cubic Y$_4$Bi$_3$Sb [Pm-3m], [110]–[001] shear strain: +3%
functional: GGA-PBE
stress in shear: 0.450 GPa